First-principles data

With PET-OMat-S (machine-learned potential), we obtain for Ni2Y4Si3Ge (Cm) a formation energy per atom of -0.83 eV per atom.
Calculations on V2O3 (Ia-3) with r2SCAN+rVV10 (remark: doubtful: it includes the strain energy of another functional's geometry) yield a formation energy per atom of -2.68 eV per atom. When V2O3 (karelianite, R-3c) is measured, the formation enthalpy is -1226 kJ/mol (298 K).
Calculations on CdCu2SiS3Se (Cm) with DFT-PBEsol yield a formation energy per atom of -0.51 eV per atom.
Calculations on Co7Ru5 (P-6m2) with DFT (LDA) (remark: doubtful: it includes the strain energy of another functional's geometry) yield a formation energy per atom of 0.14 eV per atom.
With DFT-PBEsol, we obtain for Au4In3Sb3 (P3m1) a formation energy per atom of -0.12 eV per atom.
With DFT-PBEsol, we obtain for AlPt4Sc2Ge (Amm2) a formation energy per atom of -1.08 eV per atom.
With DFT-HSE06, we obtain for Bi2MnMgS4Br2 (C2/m) (remark: not the ground state) a formation energy per atom of -0.95 eV per atom.
With DFT-HSE06, we obtain for ZnRu4Ti5 (P4/mmm) (remark: doubtful: it includes the strain energy of another functional's geometry) a formation energy per atom of -0.83 eV per atom.
Calculations on Ca4GeTeSe4 (I4/m) with DFT-HSE06 yield a formation energy per atom of -1.70 eV per atom.
Calculations on a sheet of Ta2ReS5Se (Cm) (1 layer) with PET-OMat-S (machine-learned potential) (remark: doubtful: it includes the strain energy of another functional's geometry) yield a formation energy per atom of -0.91 eV per atom.
Calculations on TiK2Br4I2 (C2/m) with MS0 (remark: doubtful: it includes the strain energy of another functional's geometry) yield a formation energy per atom of -1.53 eV per atom.
With DFT-PBEsol, we obtain for Nb3TaHf4N4 (I4mm) a formation energy per atom of -1.21 eV per atom.
Calculations on AlGaMgO4 (Imma) with DFT-PBEsol yield a formation energy per atom of -2.66 eV per atom.
Calculations on NbTa2C3 (P-3m1) with optB88-vdW (remark: doubtful: it includes the strain energy of another functional's geometry) yield a formation energy per atom of -0.73 eV per atom.
Calculations on CaMgIn (P-62m) with vdW-DF2 (remark: doubtful: it includes the strain energy of another functional's geometry) yield a formation energy per atom of -0.32 eV per atom.
Calculations on SnBe4Li8Ge3 (P-43m) with rSCAN (remark: doubtful: it includes the strain energy of another functional's geometry) yield a formation energy per atom of -0.21 eV per atom.